DFT (PBEsol) predicts that C4 Ta1 Ti4 (space group I4/m, no. 87) has a formation energy of -0.86 eV per atom.
hybrid DFT (HSE06) predicts that ScRuGa5 (space group P4/mmm) has a density of states within about 0.2 eV of the Fermi level of 0.283 states/eV per atom, a shear modulus (Hill average) of 49.02 GPa, a Young's modulus (Hill average) of 126.8 GPa, an elastic constant C11 of 183.9 GPa, an elastic constant C12 of 31.34 GPa and an elastic constant C13 of 82.77 GPa.
DFT (PBEsol) gives Mo2AlC MAX phase (remark: without LO-TO splitting) a highest zone-center phonon frequency of 675 cm⁻¹.
PET-OMAD-S (machine-learned potential) gives ordered Ga0.25Sc0.25In0.5N (space group I4/mmm, no. 139) (at 8 GPa) a volume of 11.1 Å³ per atom.